DFT results

1. Ga2SbTeSe3 in Cm, monoclinic: GGA-PBEsol formation enthalpy -0.30 eV/atom
2. TiSnPtSe6 in Cm: r2SCAN+D3(BJ) formation enthalpy -0.70 eV/atom
3. ZrPt2S4Se2 in Cm: rVV10 formation enthalpy -0.78 eV/atom
4. Pd2B in Pnnm, orthorhombic: vdW-DF-cx formation enthalpy -0.26 eV/atom
5. MgHf2B6 in P6/mmm, hexagonal: r²SCAN formation enthalpy -0.74 eV/atom
6. NiCo2In3 in P4/mmm, tetragonal: PET-OMat-S (machine-learned potential) formation enthalpy 0.06 eV/atom
7. InAl2P2Sb in Imm2, orthorhombic: LDA formation enthalpy -0.32 eV/atom
8. MgTiAuAg in F-43m, cubic: r2SCAN+SOC formation enthalpy -0.31 eV/atom